{"formula": "Ga2AlP2Sb", "sg": "Imm2", "case": "-2.25% biaxial strain in the (001) plane", "xc": "DFT (PBEsol)", "longest Ga bond length in the first coordination shell [Å]": 2.563, "(001) out-of-plane strain [%]": 2.079}
{"formula": "RbYCdN2", "sg": "P222", "xc": "PET-MAD-S 1.6 (machine-learned potential)", "energy per atom referenced to the P-4m2 atomic arrangement [meV atom⁻¹]": 105.0}